Calculated properties

When tetragonal B2MnW2 (space group P4/mbm, tetragonal) is calculated with r2SCAN, the largest atomic moment is 2.42 μB, the magnetisation is 0.00 T, the size of the spin polarisation at Fermi level is 0.0 % and the lead of parallel spins over the best other order is -36 meV per magnetic atom.

We ran r2SCAN+rVV10 on tetragonal AsRhZr4 (space group I422, tetragonal) and found that its density is 7.69 g/cm³, its cohesive energy is 6.27 eV/atom and its states at Fermi level is 0.723 per eV per atom.

We ran r2SCAN, on the structure from HSE06 on NaLuO2 (space group R-3m) and found that its electronic permittivity in r2SCAN is 3.42.

When Na2LiBiO4 (space group P2/c) is calculated with r2SCAN, the theoretical band gap is 1.79 eV.